DFT results

Formula; Symmetry; Theory; Remark; Excess enthalpy over a mechanical mixture of I4̄2m NaLaHf₂O₆ and I4̄2m NaLaSn₂O₆ [meV per atom]
NaLaHfSnO₆; I4̄; DFT-PBEsol; doubtful: the cell and its end members may not have kept one structure; -11.91